First-principles data

InGaZnO₄ (amorphous, quench rate = 3 K/ps), In atom (neighbours O at 2.07, 2.10, 2.18, 2.20 and 2.21 Å; nearest metal Zn at 2.98 Å; 4.49 Å from the defect) at an O vacancy (charge +1; the missing O was bonded to 1 In, 1 Ga and 2 Zn; nearest metals Ga at 1.8 Å, Zn at 1.9 Å, In at 2.5 Å, Zn at 2.8 Å and Ga at 3.6 Å) by HSE06 on r²SCAN geometries (remark: a learned potential made the glass; it may ionize in a larger cell; this form is never the stable one in HSE06) → s-like net spin within the atom's PAW radius 0.005 electrons, α minus β p-electron population in the atom's PAW sphere 0.003 electrons, atomic d spin population ρd within the PAW radius 0.001 electrons